Computed values

RuCrVNb (P4mm, no. 99); r²SCAN; reflectance at a wavelength of 450 nm 58 %; reflectance at a wavelength of 550 nm 60 %; reflectance at a wavelength of 633 nm 62 %; reflectance at a wavelength of 650 nm 61 %
LaAu2Ge (P63/mmc); r²SCAN; reflectance at a wavelength of 450 nm 47 %; reflectance at a wavelength of 550 nm 47 %; reflectance at a wavelength of 633 nm 49 %; reflectance at a wavelength of 650 nm 50 %
Al3Sr3Ge2 (Cmcm, no. 63); r²SCAN; reflectance at a wavelength of 450 nm 47 %; reflectance at a wavelength of 550 nm 44 %; reflectance at a wavelength of 633 nm 45 %; reflectance at a wavelength of 650 nm 45 %
AuZn6Ga2 (Immm); r²SCAN; reflectance at a wavelength of 450 nm 71 %; reflectance at a wavelength of 550 nm 67 %; reflectance at a wavelength of 633 nm 75 %; reflectance at a wavelength of 650 nm 76 %
ZnRhZr (Cmcm, no. 63); r²SCAN; reflectance at a wavelength of 450 nm 45 %; reflectance at a wavelength of 550 nm 44 %; reflectance at a wavelength of 633 nm 49 %; reflectance at a wavelength of 650 nm 51 %
Bi2SbTe3 (P-3m1, no. 164); r2SCAN+rVV10; reflectance at a wavelength of 450 nm 75 %; reflectance at a wavelength of 550 nm 71 %; reflectance at a wavelength of 633 nm 67 %; reflectance at a wavelength of 650 nm 65 %
ScLiGe (P-62m, no. 189); r²SCAN; reflectance at a wavelength of 450 nm 56 %; reflectance at a wavelength of 550 nm 52 %; reflectance at a wavelength of 633 nm 53 %; reflectance at a wavelength of 650 nm 53 %
CuIn2Se4 (I-4); r2SCAN+rVV10; reflectance at a wavelength of 450 nm 29 %; reflectance at a wavelength of 550 nm 20 %; reflectance at a wavelength of 633 nm 16 %; reflectance at a wavelength of 650 nm 16 %
Zn6PdNiBa2 (Fm-3m, no. 225); r²SCAN; reflectance at a wavelength of 450 nm 56 %; reflectance at a wavelength of 550 nm 53 %; reflectance at a wavelength of 633 nm 42 %; reflectance at a wavelength of 650 nm 41 %
Al9Ir3La2 (Cmcm, no. 63); r²SCAN; reflectance at a wavelength of 450 nm 51 %; reflectance at a wavelength of 550 nm 52 %; reflectance at a wavelength of 633 nm 47 %; reflectance at a wavelength of 650 nm 46 %
PtPd3Sr2Sb4 (P-4m2, no. 115); r²SCAN; reflectance at a wavelength of 450 nm 32 %; reflectance at a wavelength of 550 nm 45 %; reflectance at a wavelength of 633 nm 58 %; reflectance at a wavelength of 650 nm 59 %
Ca2Pt3Au4 (Fmmm); r²SCAN; reflectance at a wavelength of 450 nm 56 %; reflectance at a wavelength of 550 nm 58 %; reflectance at a wavelength of 633 nm 59 %; reflectance at a wavelength of 650 nm 61 %